DFT results

compound	case	method	remark	result
one He atom on free-standing graphene with a four-atom hole (one C and its three neighbours)	-	HSE06-D3(BJ) on r²SCAN+rVV10 geometries	r2SCAN+rVV10 missed its lab check on the few such cases measured	energy of physisorption (negative if energetically favourable) -0.016 eV
one H2S molecule on free-standing graphene with a six-atom pore (one ring)	-	HSE06-D3(BJ) on r²SCAN+rVV10 geometries	r2SCAN+rVV10 missed its lab check on the few such cases measured; the molecule can also react with the sheet	energy of physisorption (negative if energetically favourable) -0.289 eV
one He atom on free-standing monolayer 1H-MoS2 with a vacancy of one Mo and all its six S neighbours	-	HSE06-D3(BJ) on r²SCAN+rVV10 geometries	r2SCAN+rVV10 missed its lab check on the few such cases measured	energy of physisorption (negative if energetically favourable) -0.023 eV
clean GaAs(110) surface	reaction GaCl(g) → GaCl* (adsorption of a growth species), 1.35 nm² surface cell	RPBE//r²SCAN+rVV10	not checked against measurements	adsorption energy E_ads (negative if bound) -0.42 eV
clean GaP(110)	reaction As2(g) → As2* (adsorption of a growth species), 1.25 nm² cell	RPBE//r²SCAN+rVV10	not checked against measurements	adsorption energy (negative if bound) -0.54 eV
surface-bound atomic chlorine on molybdenum (111)	Cl at 1.9 at./nm², strongest binding site	BEEF-vdW on rescaled rev-vdW-DF2 geometries	the same calculation in rev-vdW-DF2 missed its lab check on pure metals	E_ads(Cl) with μ_Cl = E(HCl, g) − ½ E(H2, g), negative if exothermic -2.01 eV
single N2 molecule on free-standing monolayer hexagonal BN with a four-atom nanopore centred on a missing N, rimmed by 6 atoms each with one H	-	HSE06-D3(BJ) on r²SCAN+rVV10 geometries	r2SCAN+rVV10 missed its lab check on the few such cases measured	energy of physisorption (negative if energetically favourable) -0.159 eV
atomic Cl on the Al/Co-terminated CoAl(110) surface	1.5 Cl atoms/nm², most stable site	BEEF-vdW on rescaled rev-vdW-DF2 geometries	the same calculation in rev-vdW-DF2 missed its lab check on pure metals	E_ads(Cl) with μ_Cl = E(HCl, g) − ½ E(H2, g), negative if exothermic -1.32 eV
atomic P on the TiN(100) surface	P at 1.4 at./nm², strongest binding site	BEEF-vdW on rescaled rev-vdW-DF2 geometries	the same calculation in rev-vdW-DF2 missed its lab check on pure metals	Ead of P with μ_P = E(PH3) − (3/2) E(H2) (gas-phase molecules, negative if exothermic) -0.03 eV
H* on Si/Ti-terminated Ti5Si3(0001)	H at 2.1 at./nm², strongest binding site	RPBE on rescaled rev-vdW-DF2 geometries	the same calculation in rev-vdW-DF2 missed its lab check on pure metals	energy change per hydrogen atom adsorbed from H2 gas (negative if energy is released) -1.17 eV
atomic chlorine adsorbed on the aluminum-terminated (110) surface of Al3Ti	Cl at 1.4 at./nm², strongest binding site	RPBE on rescaled rev-vdW-DF2 geometries	the same calculation in rev-vdW-DF2 missed its lab check on pure metals	E_ads(Cl) with μ_Cl = E(HCl, g) − ½ E(H2, g), negative if exothermic -1.05 eV
clean AlN(000-1)-(2×2) with Al adatoms	reaction InCH3(g) → InCH3* (adsorption of a growth species), 1.00 nm² surface cell	rev-vdW-DF2//r²SCAN+rVV10	not checked against measurements; the molecule splits as it adsorbs	adsorption energy E_ads (negative if bound) -3.57 eV
one Xe atom on free-standing monolayer 1H-MoS2 with a hole of one ring (three Mo and three S columns)	-	HSE06-D3(BJ) on r²SCAN+rVV10 geometries	r2SCAN+rVV10 missed its lab check on the few such cases measured; the empty sheet may be in a higher spin state	energy of physisorption (negative if energetically favourable) -0.740 eV
clean InN(000-1)-(2×2) with In adatoms	reaction GaH(g) → GaH* (adsorption of a growth species), 1.30 nm² surface cell	RPBE//r²SCAN+rVV10	not checked against measurements; a bond of the slab itself opens	adsorption energy E_ads (negative if bound) -3.25 eV
adsorbate-free InP(111)A in its (2×2) phase	reaction Sb2(g) → Sb2* (adsorption of a growth species), 1.80 nm² surface cell	r²SCAN+rVV10	not checked against measurements	adsorption energy E_ads (negative if bound) -2.19 eV
clean InAs(001)-(2×4)β2	reaction P2(g) → P2* (adsorption of a growth species), 2.96 nm² surface cell	RPBE//r²SCAN+rVV10	not checked against measurements	adsorption energy E_ads (negative if bound) -0.28 eV
atomic phosphorus adsorbed on the silicon-terminated (110) surface of Mo3Si	P at 1.5 at./nm², strongest binding site	r²SCAN+rVV10 on rescaled rev-vdW-DF2 geometries	the same calculation in rev-vdW-DF2 missed its lab check on pure metals	Ead of P with μ_P = E(PH3) − (3/2) E(H2) (gas-phase molecules, negative if exothermic) -1.23 eV
one HF molecule on free-standing pristine monolayer InSe	-	HSE06-D3(BJ) on r²SCAN+rVV10 geometries	r2SCAN+rVV10 missed its lab check on the few such cases measured	energy of physisorption (negative if energetically favourable) -0.167 eV
clean AlAs(110) surface	reaction InCH3(g) → InCH3* (adsorption of a growth species), 1.36 nm² supercell	RPBE//r²SCAN+rVV10	not checked against measurements	adsorption energy (negative if bound) -1.15 eV